Simulation summary

r²SCAN on r²SCAN+rVV10 geometries run on amorphous SiO2 with 4.1 Si-CH3 per nm², C atom (in a molecule with no bond to the surface; bonded to H and 2 C; one of 5 alike) of intact adsorbed benzaldehyde, coverage 0.69 per nm² (remark: one small patch, and a learned potential made the glass; at best metastable, as a reacted form is lower) finished: ground-state Bader charge of C = -0.08 e, Bader atomic charge q(C) in the core-hole final state, hole charge counted = -1.25 e, number of electrons gained by the adsorbate on core-hole formation from Bader analysis, which overestimates the charge transfer = 0.07, range of initial-state C 1s core-level shifts among like atoms (max − min) = 0.21 eV